Relaxed structures from a DFT study of Ce on B's site in Al7BN8 (Cm)

They can include metastable forms and reference structures, such as a clean host or a free molecule. Learned potentials proposed many of the starting structures, and made any amorphous part.

A periodic cell (Al42B5CeN48, charge +1), relaxed in r2SCAN with forces of up to 0.37 eV/Å left:
96
Lattice="9.7657 0 0.0055 4.8829 -9.1373 0.0027 -0.0177 0 -10.5579" pbc="T T T"
Al 5.011 -6.077 -10.544
N 12.914 -6.1 -10.542
Al 9.894 -3.062 -10.54
N 8.031 -3.04 -10.545
Al 0.013 -0.001 -10.546
N 3.114 -0.001 -10.476
Al 5.008 -0.001 -10.547
Al 7.378 -7.527 -9.759
Al 2.496 -1.613 -9.76
N 10.412 -7.585 -9.705
Al 12.259 -7.595 -9.702
N 5.527 -1.554 -9.707
Al 7.375 -1.546 -9.704
N 5.496 -7.629 -9.612
Al 2.493 -4.634 -9.646
N 10.377 -4.598 -9.618
N 5.495 -4.542 -9.62
Al 7.377 -4.507 -9.644
N 10.379 -1.509 -9.61
N 8.101 -7.286 -8.052
N 3.218 -1.85 -8.05
Al 4.793 -7.56 -7.879
Al 9.969 -7.5 -7.928
Al 4.941 -4.601 -7.854
Al 9.825 -4.54 -7.85
Al 5.086 -1.639 -7.93
Al 9.676 -1.579 -7.876
N 12.67 -7.495 -7.814
N 3.037 -4.803 -7.795
N 7.921 -4.338 -7.792
N 7.785 -1.646 -7.816
Ce 7.479 -9.134 -7.062
N 5.546 -6.126 -7.002
B 12.207 -6.088 -6.992
N 10.604 -6.039 -6.98
Al 7.385 -5.939 -7.003
Al 2.501 -3.201 -7.006
N 5.721 -3.1 -6.984
B 7.324 -3.054 -6.995
N 10.427 -3.014 -6.999
N 0.383 0 -7.011
N 5.356 -0.001 -6.996
Al 7.323 -0.001 -6.971
N 12.765 -6.099 -5.396
N 7.883 -3.042 -5.4
Al 4.891 -6.106 -5.273
N 7.998 -6.117 -5.264
N 3.116 -3.024 -5.268
Al 9.774 -3.035 -5.27
Al 9.885 -6.081 -5.245
Al 5.003 -3.059 -5.247
N 7.883 -0.002 -5.217
Al 9.742 -0.001 -5.188
Al 4.979 -0.001 -5.129
N 3.113 -0.002 -4.94
Al 2.501 -4.55 -4.376
N 5.504 -4.608 -4.365
Al 7.384 -4.59 -4.373
N 10.386 -4.532 -4.363
N 5.488 -7.608 -4.344
N 10.404 -7.587 -4.317
Al 12.259 -7.611 -4.327
N 5.522 -1.553 -4.32
Al 7.376 -1.531 -4.329
N 10.372 -1.532 -4.342
Al 7.374 -7.538 -4.223
Al 2.491 -1.604 -4.226
Al 4.958 -7.626 -2.553
Al 4.967 -4.569 -2.587
Al 9.849 -4.571 -2.585
N 3.052 -4.459 -2.552
Al 4.969 -1.558 -2.551
Al 9.843 -1.513 -2.552
N 12.817 -7.746 -2.503
Al 9.852 -7.583 -2.549
N 7.935 -4.684 -2.549
N 7.937 -1.396 -2.504
N 7.936 -7.447 -2.434
N 3.052 -1.696 -2.437
N 5.718 -6.088 -1.736
B 7.364 -6.057 -1.714
N 10.45 -6.068 -1.714
Al 12.286 -6.086 -1.706
B 2.48 -3.086 -1.716
N 5.566 -3.071 -1.716
Al 7.402 -3.056 -1.709
N 10.601 -3.051 -1.733
N 0.686 -0.001 -1.704
Al 2.523 -0.003 -1.683
N 5.71 -0.001 -1.745
B 7.355 -0.002 -1.724
N 7.877 -6.017 -0.179
N 2.993 -3.124 -0.181
N 7.905 -0.003 -0.135
Al 9.776 -6.071 -0.012
Al 4.893 -3.069 -0.014

A periodic cell (Al42B5CeN48, charge -1, atomic moments summing to 1.3 μB), relaxed in r2SCAN with forces of up to 0.31 eV/Å left:
96
Lattice="9.7657 0 0.0055 4.8829 -9.1373 0.0027 -0.0177 0 -10.5579" pbc="T T T"
Al 0.013 -0.005 -10.552
Al 9.878 -9.129 -10.548
Al 5.002 -6.088 -10.543
N 12.902 -6.088 -10.535
Al 9.896 -3.056 -10.545
N 3.11 -0.007 -10.492
N 10.408 -7.581 -9.702
Al 12.251 -7.58 -9.683
Al 7.381 -7.549 -9.724
Al 7.377 -4.513 -9.675
Al 2.507 -1.609 -9.745
N 5.532 -1.547 -9.726
Al 7.377 -1.546 -9.738
N 5.487 -7.632 -9.611
Al 2.494 -4.619 -9.639
N 10.378 -4.591 -9.616
N 5.491 -4.544 -9.634
N 10.38 -1.511 -9.607
N 8.125 -7.247 -8.06
N 3.248 -1.923 -8.087
Al 4.773 -7.561 -7.879
Al 9.957 -7.514 -7.915
Al 4.939 -4.602 -7.862
N 7.775 -1.657 -7.864
Al 5.082 -1.633 -7.94
Al 9.655 -1.584 -7.876
N 12.658 -7.477 -7.807
N 3.033 -4.811 -7.789
Al 9.821 -4.534 -7.847
N 7.917 -4.342 -7.833
N 5.126 -9.136 -7.012
N 5.548 -6.126 -7.008
B 12.203 -6.093 -6.999
N 10.602 -6.038 -6.978
Al 7.396 -5.935 -7.006
Al 2.507 -3.198 -7.003
N 5.714 -3.107 -7.007
B 7.32 -3.056 -7.044
N 10.427 -3.011 -6.986
Ce 2.56 -0.029 -7.017
N 5.397 -0.01 -6.994
Al 7.356 -0.018 -6.965
N 7.87 -3.039 -5.514
N 12.779 -6.105 -5.389
Al 4.909 -6.101 -5.273
N 7.998 -6.087 -5.252
Al 5.021 -3.058 -5.257
N 3.129 -3.035 -5.261
Al 9.882 -6.081 -5.244
Al 9.747 -3.031 -5.239
N 7.859 -0.023 -5.181
Al 9.712 0 -5.191
Al 5.003 -0.007 -5.125
N 8.051 -9.133 -4.838
Al 2.511 -4.555 -4.37
N 5.522 -4.603 -4.369
N 10.403 -4.542 -4.368
N 10.392 -1.511 -4.36
N 5.492 -7.611 -4.349
N 10.41 -7.575 -4.31
Al 12.257 -7.614 -4.315
Al 7.421 -4.529 -4.341
N 5.544 -1.567 -4.315
Al 7.412 -1.597 -4.286
Al 7.389 -7.531 -4.215
Al 2.511 -1.596 -4.222
Al 4.955 -7.64 -2.555
Al 4.991 -4.575 -2.59
Al 9.801 -4.529 -2.602
Al 9.796 -1.554 -2.577
Al 4.987 -1.55 -2.552
N 12.815 -7.702 -2.492
Al 9.836 -7.565 -2.547
N 7.9 -4.8 -2.495
N 3.073 -4.457 -2.548
N 7.925 -7.468 -2.418
N 3.067 -1.713 -2.43
N 7.905 -1.268 -2.44
Al 7.45 -3.05 -1.807
N 10.576 -9.108 -1.736
B 12.238 -9.095 -1.707
N 5.697 -6.111 -1.727
B 7.362 -6.099 -1.698
Al 12.273 -6.06 -1.704
N 10.435 -6.04 -1.717
B 2.497 -3.079 -1.713
N 5.591 -3.071 -1.728
N 10.625 -3.051 -1.721
N 0.676 -0.027 -1.716
Al 2.516 -0.024 -1.691
N 7.868 -6.045 -0.163
N 3.007 -3.124 -0.185
N 12.787 -9.108 -0.108
Al 9.767 -6.069 -0.009
Al 4.907 -3.063 -0.029
N 8.05 -3.044 -0.033

A periodic cell (Al42B5CeN48, charge -3, atomic moments summing to 1.4 μB), relaxed in r2SCAN with forces of up to 0.27 eV/Å left:
96
Lattice="9.7657 0 0.0055 4.8829 -9.1373 0.0027 -0.0177 0 -10.5579" pbc="T T T"
N 8.011 -9.129 -10.519
N 7.996 -3.072 -10.534
Al 9.863 -3.055 -10.546
Al 12.271 -7.589 -9.763
Al 7.359 -7.576 -9.711
N 10.424 -7.6 -9.73
Al 2.486 -4.611 -9.708
N 5.532 -1.558 -9.695
Al 7.373 -1.572 -9.666
Al 2.468 -1.529 -9.665
N 5.461 -7.61 -9.64
N 10.362 -4.598 -9.645
N 5.489 -4.545 -9.625
Al 7.371 -4.547 -9.631
N 10.331 -1.516 -9.628
N 8.147 -7.175 -8.104
N 3.265 -1.923 -8.046
Al 4.793 -7.564 -7.887
Al 9.963 -7.508 -7.94
N 12.678 -7.487 -7.9
N 3.027 -4.79 -7.874
Al 4.928 -4.602 -7.855
Al 9.822 -4.544 -7.869
Al 5.076 -1.624 -7.904
Al 9.687 -1.561 -7.873
N 7.919 -4.328 -7.781
N 7.798 -1.667 -7.798
B 12.218 -6.086 -7.079
N 5.13 -9.132 -7.007
Ce 7.508 -9.109 -6.961
N 10.323 -9.127 -6.993
Al 12.268 -9.107 -6.959
N 5.544 -6.119 -6.991
N 10.599 -6.031 -7.024
Al 7.388 -5.943 -7.001
Al 2.518 -3.211 -6.998
N 5.731 -3.103 -6.978
B 7.333 -3.044 -6.996
N 10.433 -3.022 -7.009
N 12.747 -6.105 -5.615
N 7.906 -3.036 -5.39
N 8.014 -6.113 -5.259
Al 9.918 -6.092 -5.264
Al 9.805 -3.047 -5.269
N 12.755 -9.096 -5.163
Al 4.836 -6.109 -5.229
N 3.117 -3.083 -5.237
Al 4.998 -3.059 -5.246
Al 9.725 0 -5.197
Al 9.893 -9.126 -5.119
N 3.194 -0.017 -4.751
N 5.517 -7.63 -4.366
N 5.53 -4.591 -4.375
Al 7.397 -4.591 -4.364
N 10.411 -4.547 -4.367
N 10.447 -7.567 -4.312
Al 2.573 -4.696 -4.293
N 5.542 -1.568 -4.313
Al 7.386 -1.513 -4.316
N 10.367 -1.536 -4.339
Al 7.394 -7.552 -4.209
Al 12.335 -7.469 -4.245
Al 2.501 -1.625 -4.213
Al 4.861 -7.558 -2.596
Al 9.882 -7.597 -2.555
Al 4.864 -4.634 -2.618
Al 9.885 -4.565 -2.588
Al 4.935 -1.581 -2.554
N 7.958 -4.69 -2.542
N 7.927 -1.472 -2.487
Al 9.828 -1.494 -2.548
N 12.762 -7.961 -2.397
N 7.954 -7.412 -2.426
N 2.985 -4.245 -2.441
N 3.026 -1.653 -2.413
Al 12.357 -6.087 -1.906
N 5.551 -9.096 -1.725
Al 7.396 -9.101 -1.701
N 5.748 -6.083 -1.728
B 7.379 -6.069 -1.704
N 10.476 -6.072 -1.729
N 5.531 -3.11 -1.72
Al 7.37 -3.101 -1.705
B 2.477 -3.005 -1.677
N 10.556 -3.013 -1.718
N 5.684 -0.052 -1.739
B 7.353 -0.081 -1.704
N 7.881 -6.04 -0.174
N 12.919 -6.08 -0.073
N 2.963 -3.043 -0.131
N 7.897 -0.057 -0.097
Al 4.902 -9.132 -0.002
Al 5.012 -6.073 -0.011
Al 9.784 -6.091 -0.032
Al 4.862 -3.057 -0.006
Al 5.015 -0.017 0.002

A periodic cell (Al42B5CeN48, charge -2, atomic moments summing to 0.9 μB), relaxed in r2SCAN with forces of up to 0.24 eV/Å left:
96
Lattice="9.7657 0 0.0055 4.8829 -9.1373 0.0027 -0.0177 0 -10.5579" pbc="T T T"
N 7.979 -9.128 -10.48
N 8.006 -3.059 -10.529
Al 9.873 -3.046 -10.54
Al 4.981 -0.018 -10.548
Al 12.261 -7.594 -9.774
N 10.413 -7.598 -9.735
Al 7.379 -7.53 -9.736
Al 2.491 -4.627 -9.712
Al 2.489 -1.577 -9.7
N 5.517 -1.562 -9.694
Al 7.361 -1.568 -9.671
N 5.49 -7.62 -9.621
N 5.497 -4.553 -9.622
N 10.37 -4.592 -9.641
Al 7.377 -4.533 -9.63
N 10.363 -1.503 -9.608
N 8.128 -7.217 -8.082
N 3.233 -1.874 -8.031
Al 4.772 -7.547 -7.888
Al 9.966 -7.51 -7.946
N 12.658 -7.49 -7.905
N 3.029 -4.785 -7.878
Al 4.932 -4.606 -7.853
Al 9.822 -4.541 -7.867
Al 5.071 -1.619 -7.904
Al 9.664 -1.578 -7.873
N 7.917 -4.33 -7.781
N 7.778 -1.662 -7.799
B 12.209 -6.083 -7.082
N 5.122 -9.133 -7.012
Ce 7.431 -9.11 -6.98
N 10.287 -9.125 -6.989
Al 12.25 -9.106 -6.958
N 5.541 -6.125 -6.985
N 10.59 -6.031 -7.023
Al 7.384 -5.941 -6.991
Al 2.515 -3.214 -6.994
N 5.718 -3.103 -6.978
B 7.323 -3.043 -6.992
N 10.432 -3.018 -7.008
N 12.746 -6.107 -5.616
N 7.906 -3.032 -5.393
N 8.019 -6.114 -5.257
Al 9.921 -6.085 -5.259
Al 9.805 -3.047 -5.266
N 12.733 -9.095 -5.165
Al 4.837 -6.11 -5.226
N 3.113 -3.083 -5.238
Al 4.994 -3.067 -5.242
Al 9.702 -0.002 -5.186
Al 9.915 -9.127 -5.116
N 3.193 -0.015 -4.819
N 5.524 -7.638 -4.373
N 5.535 -4.596 -4.374
Al 7.403 -4.588 -4.364
N 10.417 -4.543 -4.366
N 10.445 -7.566 -4.311
Al 2.573 -4.694 -4.297
N 5.535 -1.572 -4.311
Al 7.381 -1.519 -4.313
N 10.375 -1.53 -4.345
Al 7.401 -7.547 -4.208
Al 12.333 -7.467 -4.243
Al 2.509 -1.628 -4.212
Al 4.866 -7.561 -2.598
Al 9.894 -7.596 -2.551
Al 4.876 -4.634 -2.618
Al 9.895 -4.563 -2.586
N 7.968 -4.691 -2.544
N 2.995 -4.248 -2.451
Al 4.945 -1.585 -2.55
N 7.93 -1.472 -2.489
Al 9.832 -1.49 -2.55
N 12.764 -7.962 -2.399
N 7.966 -7.422 -2.421
N 3.035 -1.641 -2.41
Al 12.365 -6.087 -1.907
N 5.552 -9.094 -1.722
Al 7.392 -9.098 -1.688
N 5.758 -6.089 -1.727
B 7.387 -6.062 -1.71
N 10.489 -6.07 -1.729
N 5.543 -3.116 -1.722
Al 7.382 -3.102 -1.704
B 2.481 -3.006 -1.683
N 10.567 -3.009 -1.715
N 5.681 -0.054 -1.729
B 7.352 -0.085 -1.698
N 7.897 -6.019 -0.177
N 12.927 -6.092 -0.076
N 2.982 -3.068 -0.14
N 7.903 -0.058 -0.095
Al 4.91 -9.131 0.001
Al 5.021 -6.081 -0.007
Al 9.798 -6.078 -0.037
Al 4.879 -3.072 -0.011

A periodic cell (Al42B5CeN48, atomic moments summing to 0.9 μB), relaxed in r2SCAN with forces of up to 0.14 eV/Å left:
96
Lattice="9.7657 0 0.0055 4.8829 -9.1373 0.0027 -0.0177 0 -10.5579" pbc="T T T"
Al 5.012 -6.079 -10.544
N 12.914 -6.095 -10.544
Al 9.895 -3.062 -10.54
N 8.031 -3.047 -10.547
Al 0.019 -0.003 -10.547
N 3.115 -0.003 -10.493
Al 5.005 -0.002 -10.549
Al 2.503 -1.614 -9.751
N 10.421 -7.591 -9.714
Al 12.262 -7.593 -9.701
Al 7.386 -7.529 -9.749
N 5.537 -1.551 -9.716
Al 7.378 -1.55 -9.704
N 5.495 -7.629 -9.618
Al 2.493 -4.63 -9.641
N 10.375 -4.6 -9.619
N 5.493 -4.542 -9.622
Al 7.377 -4.514 -9.639
N 10.379 -1.513 -9.615
N 8.135 -7.221 -8.094
N 3.251 -1.92 -8.094
Al 4.784 -7.563 -7.88
Al 9.964 -7.509 -7.929
Al 4.935 -4.596 -7.853
Al 5.081 -1.632 -7.931
Al 9.667 -1.578 -7.876
N 12.664 -7.482 -7.821
N 3.032 -4.813 -7.792
Al 9.819 -4.547 -7.849
N 7.916 -4.33 -7.788
N 7.779 -1.66 -7.825
Ce 2.565 -0.002 -7.061
N 5.545 -6.123 -7.008
B 12.203 -6.094 -7.003
N 10.606 -6.041 -6.98
Al 7.39 -5.946 -7.017
Al 2.506 -3.196 -7.02
N 5.723 -3.101 -6.984
B 7.319 -3.05 -7.005
N 10.426 -3.018 -7.005
N 0.27 -0.001 -7.018
N 5.395 -0.002 -6.993
Al 7.352 -0.003 -6.97
N 12.771 -6.103 -5.393
N 7.888 -3.04 -5.396
Al 4.896 -6.109 -5.279
N 7.995 -6.115 -5.267
Al 9.882 -6.085 -5.25
Al 5 -3.058 -5.253
N 3.113 -3.029 -5.27
Al 9.778 -3.034 -5.276
N 7.871 -0.003 -5.196
Al 9.727 -0.003 -5.2
Al 4.984 -0.002 -5.131
N 3.149 -0.003 -4.853
Al 2.501 -4.554 -4.383
N 5.504 -4.608 -4.368
Al 7.385 -4.59 -4.38
N 10.386 -4.534 -4.365
N 5.488 -7.611 -4.347
N 10.409 -7.578 -4.313
Al 12.256 -7.609 -4.324
N 5.526 -1.563 -4.316
Al 7.373 -1.533 -4.327
N 10.371 -1.531 -4.345
Al 7.381 -7.546 -4.223
Al 2.497 -1.598 -4.227
Al 4.96 -7.627 -2.558
Al 9.846 -7.582 -2.553
N 7.932 -4.677 -2.554
Al 4.964 -4.569 -2.592
Al 9.846 -4.573 -2.589
N 3.05 -4.466 -2.557
Al 4.962 -1.56 -2.556
Al 9.844 -1.515 -2.556
N 12.818 -7.746 -2.498
N 7.936 -1.398 -2.5
N 7.931 -7.433 -2.43
N 3.047 -1.712 -2.434
N 5.712 -6.086 -1.74
B 7.364 -6.057 -1.714
N 10.445 -6.068 -1.712
Al 12.282 -6.087 -1.704
B 2.48 -3.088 -1.717
N 5.562 -3.073 -1.715
Al 7.398 -3.056 -1.707
N 10.595 -3.055 -1.737
N 0.687 -0.002 -1.709
Al 2.526 -0.004 -1.693
N 5.708 -0.002 -1.75
B 7.358 -0.004 -1.724
N 7.871 -6.014 -0.19
N 2.988 -3.13 -0.192
N 7.91 -0.003 -0.136
Al 9.77 -6.078 -0.005
Al 4.887 -3.065 -0.008

A periodic cell (Al42B5CeN48, charge -1, atomic moments summing to 1.4 μB), relaxed in r2SCAN with forces of up to 0.26 eV/Å left:
96
Lattice="9.7657 0 0.0055 4.8829 -9.1373 0.0027 -0.0177 0 -10.5579" pbc="T T T"
Al 4.885 -9.133 -10.552
N 7.997 -9.134 -10.519
Al 9.882 -9.131 -10.544
Al 4.99 -6.066 -10.547
N 12.892 -6.079 -10.546
Al 9.872 -3.064 -10.546
N 8.009 -3.049 -10.547
N 10.42 -7.585 -9.707
Al 12.261 -7.583 -9.692
Al 7.357 -7.548 -9.739
Al 2.472 -1.581 -9.742
N 5.534 -1.541 -9.709
Al 7.374 -1.546 -9.695
N 5.465 -7.616 -9.641
Al 2.476 -4.61 -9.639
N 10.356 -4.597 -9.623
N 5.473 -4.53 -9.626
Al 7.359 -4.519 -9.635
N 10.346 -1.514 -9.637
N 8.13 -7.154 -8.132
N 3.248 -1.973 -8.134
Al 4.814 -7.571 -7.879
Al 9.937 -7.51 -7.918
Al 4.921 -4.578 -7.855
Al 9.806 -4.549 -7.851
Al 5.054 -1.615 -7.918
Al 9.694 -1.558 -7.875
N 12.69 -7.471 -7.823
N 3.021 -4.811 -7.792
N 7.907 -4.317 -7.788
N 7.803 -1.656 -7.827
N 5.19 -9.133 -7.011
Ce 7.577 -9.131 -7.022
N 10.346 -9.13 -7.013
Al 12.251 -9.132 -6.974
N 5.53 -6.103 -7.011
B 12.202 -6.094 -7.01
N 10.606 -6.04 -6.985
Al 7.373 -5.938 -7.021
Al 2.492 -3.19 -7.024
N 5.722 -3.087 -6.989
B 7.319 -3.036 -7.01
N 10.414 -3.023 -7.007
N 12.763 -6.097 -5.391
N 7.878 -3.03 -5.395
Al 4.883 -6.095 -5.284
N 7.975 -6.099 -5.266
Al 9.863 -6.098 -5.262
N 3.09 -3.028 -5.268
Al 4.978 -3.03 -5.266
Al 9.764 -3.033 -5.281
Al 9.828 -9.134 -5.162
N 12.772 -9.133 -5.197
Al 14.63 -9.131 -5.208
N 8.012 -9.132 -4.747
Al 2.482 -4.555 -4.387
N 5.483 -4.587 -4.373
Al 7.363 -4.574 -4.385
N 10.366 -4.539 -4.37
N 5.464 -7.591 -4.339
N 10.405 -7.581 -4.319
Al 12.25 -7.609 -4.332
N 5.523 -1.547 -4.321
Al 7.367 -1.518 -4.333
N 10.346 -1.536 -4.338
Al 7.354 -7.527 -4.221
Al 2.47 -1.599 -4.223
Al 4.94 -7.616 -2.556
Al 9.825 -7.579 -2.565
N 7.913 -4.659 -2.559
Al 4.943 -4.557 -2.596
Al 9.826 -4.572 -2.593
N 3.031 -4.468 -2.56
Al 4.943 -1.549 -2.566
Al 9.827 -1.511 -2.554
N 12.8 -7.741 -2.495
N 7.921 -1.39 -2.497
N 7.909 -7.406 -2.43
N 3.027 -1.723 -2.432
N 10.576 -9.131 -1.75
N 5.558 -9.131 -1.715
Al 7.399 -9.134 -1.711
B 12.225 -9.136 -1.722
N 5.691 -6.072 -1.742
B 7.347 -6.052 -1.71
N 10.423 -6.067 -1.712
Al 12.259 -6.083 -1.703
B 2.462 -3.078 -1.715
N 5.538 -3.061 -1.714
N 10.572 -3.054 -1.74
Al 7.374 -3.046 -1.704
N 7.848 -6.015 -0.192
N 2.964 -3.113 -0.195
N 12.78 -9.134 -0.136
Al 9.748 -6.083 0.001
Al 4.863 -3.044 0

A periodic cell (Al105B14CeN120, charge +1), relaxed in r2SCAN with forces of up to 0.20 eV/Å left:
240
Lattice="9.7746 -9.1373 5.2844 -9.7746 -9.1373 -5.2844 4.8652 -9.1373 -10.5552" pbc="T T T"
N -1.682 -20.148 -13.34
N -1.683 -16.403 -13.34
Al -4.972 -16.672 -13.165
Al 0.045 -22.892 -13.129
Al 0.044 -13.659 -13.128
N 0.838 -21.379 -12.262
Ce -2.299 -18.273 -12.341
N 0.452 -18.276 -12.272
N -4.244 -15.233 -12.277
N 0.838 -15.172 -12.262
Al -2.404 -15.054 -12.276
N 2.976 -21.337 -10.665
N 2.976 -15.213 -10.664
N -1.93 -12.179 -10.671
Al -4.92 -15.232 -10.554
Al -0.037 -12.178 -10.55
N 3.113 -24.37 -10.524
Al 0.114 -21.329 -10.519
Al 4.867 -21.326 -10.543
N 3.068 -18.275 -10.536
N -1.779 -15.252 -10.542
Al 0.114 -15.221 -10.52
Al 4.867 -15.224 -10.543
N 3.113 -12.18 -10.524
Al 4.863 -9.138 -10.535
Al 0.073 -18.275 -10.402
N -1.791 -18.275 -10.197
Al 2.434 -10.696 -9.656
N 5.495 -25.907 -9.613
Al 2.468 -22.882 -9.633
N 5.488 -22.823 -9.623
N 0.639 -19.816 -9.594
Al 2.507 -19.789 -9.62
N 5.458 -19.817 -9.626
Al 2.506 -16.761 -9.62
N -4.301 -16.734 -9.627
N 0.639 -16.734 -9.594
N 5.458 -16.733 -9.626
N -4.286 -13.741 -9.644
Al -2.407 -13.73 -9.635
N 0.585 -13.673 -9.626
Al 2.468 -13.668 -9.632
N 5.488 -13.728 -9.623
N 0.569 -10.682 -9.636
N 5.496 -10.644 -9.612
Al -2.419 -16.663 -9.495
Al 4.928 -22.839 -7.851
Al -4.827 -13.705 -7.865
Al 4.928 -13.711 -7.851
Al -4.822 -10.674 -7.865
Al 4.801 -10.741 -7.881
Al 0.053 -10.647 -7.852
N 3.015 -22.964 -7.794
N 7.903 -22.597 -7.788
N 7.898 -19.896 -7.792
Al 0.064 -19.824 -7.82
Al 4.934 -19.781 -7.841
Al 9.817 -19.797 -7.843
N 3.024 -19.672 -7.781
N 3.024 -16.879 -7.781
Al 4.935 -16.769 -7.84
Al 9.817 -16.754 -7.843
Al 0.064 -16.728 -7.82
N 7.898 -16.655 -7.792
N 7.903 -13.954 -7.789
N -1.861 -13.835 -7.795
Al 0.049 -13.721 -7.846
N 3.015 -13.586 -7.793
N -6.739 -10.785 -7.804
N 2.938 -10.826 -7.809
N -1.863 -10.533 -7.798
N 2.939 -7.45 -7.809
N -1.859 -16.581 -7.705
N 0.647 -21.332 -6.967
Al 2.485 -21.321 -6.967
N 5.682 -21.312 -7.009
B 7.326 -21.283 -7.01
N 10.414 -21.301 -6.976
N 0.799 -18.276 -7.001
B 2.439 -18.275 -6.983
N 5.521 -18.275 -6.981
Al 7.356 -18.276 -6.966
N 10.578 -18.275 -6.997
B 7.326 -15.268 -7.01
N -4.084 -15.231 -7.003
B -2.439 -15.233 -6.954
N 0.647 -15.219 -6.968
Al 2.485 -15.23 -6.967
N 5.682 -15.239 -7.009
N 10.415 -15.25 -6.976
Al 7.371 -12.36 -6.992
B -7.316 -12.222 -7.024
N -4.233 -12.192 -7.016
Al -2.395 -12.186 -6.988
N 0.785 -12.191 -7.005
B 2.4 -12.186 -7
N 5.531 -12.179 -6.992
N -4.076 -9.137 -7.03
B -2.437 -9.137 -7.011
N 0.65 -9.138 -6.995
Al 2.495 -9.138 -6.973
N 5.256 -9.138 -7.009
N -6.783 -12.247 -5.492
N 2.962 -18.275 -5.394
N 12.736 -18.275 -5.369
N -1.923 -15.219 -5.363
N 7.844 -15.234 -5.386
N 2.953 -12.173 -5.397
N -1.891 -9.137 -5.421
N 2.953 -6.101 -5.397
Al 4.862 -18.275 -5.267
Al -0.021 -15.227 -5.256
Al 9.737 -15.235 -5.266
Al -4.88 -12.199 -5.303
N -1.761 -12.2 -5.261
Al 0.105 -12.197 -5.251
Al 4.854 -12.18 -5.27
N 7.996 -12.159 -5.258
Al -4.733 -9.138 -5.271
Al -0.004 -9.137 -5.282
Al 0.105 -6.078 -5.251
N 3.125 -21.324 -5.246
Al 5.002 -21.321 -5.25
Al 0.116 -18.275 -5.237
N 7.993 -18.275 -5.245
Al 9.861 -18.275 -5.249
N 3.125 -15.226 -5.246
Al 5.002 -15.229 -5.25
N -6.636 -9.138 -5.218
N 3.015 -9.137 -5.202
Al 4.853 -9.137 -5.175
Al -7.266 -10.744 -4.503
Al -7.267 -7.532 -4.502
Al 2.486 -19.831 -4.361
N 5.483 -19.773 -4.355
Al 7.362 -19.765 -4.355
N 5.484 -16.776 -4.355
Al 7.362 -16.786 -4.354
Al 2.485 -16.719 -4.36
N 10.344 -16.731 -4.352
Al 12.209 -16.717 -4.371
Al 2.479 -13.734 -4.371
N 5.488 -13.671 -4.36
Al 7.367 -13.682 -4.352
N -4.215 -10.693 -4.42
Al -2.351 -10.687 -4.401
N -4.215 -7.583 -4.419
Al -2.352 -7.588 -4.4
Al 2.478 -4.541 -4.371
N 0.604 -19.824 -4.345
Al -2.401 -16.783 -4.345
N 0.604 -16.727 -4.345
N -4.293 -13.683 -4.349
Al -2.406 -13.67 -4.35
N 0.602 -13.732 -4.347
N 10.36 -13.741 -4.342
N 5.474 -10.678 -4.343
N 0.557 -10.646 -4.341
Al 2.429 -10.645 -4.338
N 0.557 -7.629 -4.34
Al 2.43 -7.629 -4.338
N 0.602 -4.544 -4.346
Al 7.356 -10.749 -4.209
Al -4.677 -10.784 -2.653
Al -4.679 -7.493 -2.652
Al 0.073 -16.765 -2.567
Al 9.828 -16.765 -2.567
Al 4.952 -16.737 -2.581
Al 0.068 -13.693 -2.574
Al 4.947 -13.706 -2.581
Al 9.823 -13.693 -2.561
Al 0.031 -10.667 -2.561
Al 4.926 -10.65 -2.553
Al 0.031 -7.608 -2.561
Al 4.926 -7.624 -2.553
Al 0.067 -4.582 -2.574
N -1.845 -16.883 -2.505
N 7.912 -16.878 -2.513
N 3.035 -16.627 -2.519
N 3.027 -13.809 -2.54
N -1.846 -13.585 -2.507
N 7.913 -13.577 -2.511
N -1.901 -10.772 -2.514
N 3.014 -10.532 -2.511
N 3.014 -7.743 -2.511
N -1.901 -7.503 -2.513
N -1.847 -4.691 -2.507
N 3.027 -4.465 -2.54
N 7.915 -10.831 -2.42
N 0.664 -18.275 -1.692
Al 2.507 -18.275 -1.702
Al -2.386 -15.238 -1.697
N 0.815 -15.223 -1.733
B 2.459 -15.19 -1.739
N 5.541 -15.219 -1.731
Al 7.379 -15.226 -1.703
N 10.56 -15.222 -1.72
B 12.175 -15.227 -1.716
B -2.425 -12.232 -1.691
N 0.641 -12.177 -1.709
Al 2.483 -12.177 -1.7
N 5.691 -12.181 -1.718
B 7.335 -12.179 -1.669
Al -2.455 -9.138 -1.697
N 0.796 -9.137 -1.727
B 2.435 -9.138 -1.707
N 5.532 -9.137 -1.704
Al 7.375 -9.137 -1.663
N 0.641 -6.098 -1.709
Al 2.483 -6.098 -1.701
B -2.425 -6.043 -1.691
N 0.815 -3.053 -1.733
Al -2.386 -3.037 -1.697
N 2.991 -15.167 -0.207
N 7.851 -12.193 -0.078
N 2.967 -9.138 -0.118
Al 0.119 -15.219 0.021
Al 4.894 -15.215 -0.018
N 8.013 -15.212 0.024
N 3.125 -12.162 0.023
Al 5.002 -12.176 0.035
Al 9.753 -12.186 0.029
Al 0.1 -9.138 0.023
Al 4.87 -9.138 0.016
N 3.124 -6.113 0.023
Al 5.001 -6.1 0.035
Al 0.119 -3.056 0.021
N 8.013 -9.138 0.055
Al 2.503 -13.651 0.909
N 5.481 -13.73 0.936
Al 7.368 -13.742 0.935
Al 2.48 -10.68 0.921
N 5.491 -10.632 0.936
Al 7.373 -10.629 0.94
Al 2.48 -7.596 0.921
N 5.491 -7.643 0.936
Al 2.503 -4.625 0.909
Al 9.847 -10.648 2.717
N 7.93 -10.53 2.779
B 7.343 -9.138 3.573
